DFT results

With r2SCAN on HSE06 geometries, we obtain for Ta on Hf's site next to Zr on Hf's site in HfO2 [Pca21] (charge -1, spin 1, about C1 symmetry, nucleus: O with 2 Hf at 2.11 to 2.15 Å, 1 Ta at 2.18 Å and 1 Zr at 2.24 Å, 2.18 Å from the atom with the most spin) (remark: the electron may be partly the host's own) a C$_Q$(¹⁷O) of -1.75 MHz and a N↑ − N↓ in the atom's Voronoi cell of 0.079 electrons. With r2SCAN on HSE06 geometries, we obtain for a substitutional Ga impurity at the Al site next to interstitial O (Ga$_{\mathrm{Al}}$–O$_{\mathrm{i}}$) in α-aluminium oxide (charge +1, spin 1/2, about C1 symmetry, nucleus: O with 4 Al at 1.85 to 2.05 Å, 2.26 Å from the atom with the most spin) a C$_Q$(¹⁷O) of 1.30 MHz and a N↑ − N↓ in the atom's Voronoi cell of 0.134 electrons.